Compound; Space group; Case; Functional; Result
Zr3C2P; P63/mmc; -; N12; volume 14.1 Å³/atom
monoclinic TlInTi₂O₇; C2; -; HSE; computed band gap 3.62 eV
CaC2-type BaO₂; -; +1.5% uniaxial strain along [110]; r2SCAN+D4; "energy relative to the unstrained cell 1.284 meV/atom; uniaxial stress, positive in tension 1.920 GPa"
monoclinic Zr₄Pt₄PbGeSn₂; Cm; -; HSE; computed band gap 1.28 eV